Pd₃CaS₄ (Pm-3n), neutral Ca vacancy (V_Ca), periodic cell with 32 atoms
functional: GGA-PBEsol
remark: doubtful: the moment doesn't fit the electron count, so bands are partly filled on this k-mesh
net spin moment of the cell: 1.333 μB
largest spin moment on one atom: 0.070 μB

Cs3Bi2Cl9 (P321), Cd substituting for Bi, 1 in 4
functional: TASK
remark: doubtful
net spin moment of the cell: 0.334 μB
largest spin moment on one atom: 0.042 μB